First-principles data

According to r²SCAN, Sn on Ga's site with added H near the interface of amorphous Al2O3 on β-Ga2O3(-201) (0.5 Å into β-Ga2O3 from interface 1) (remark: one site in one model; not checked against measurements) has a binding energy (positive if bound) relative to interstitial H 4.3 Å into the β-Ga2O3 (Fermi level at the VBM of β-Ga2O3) of -0.05 eV and a binding energy (positive if bound) relative to interstitial H 4.3 Å into the β-Ga2O3 (Fermi level at mid-gap of β-Ga2O3) of -0.05 eV.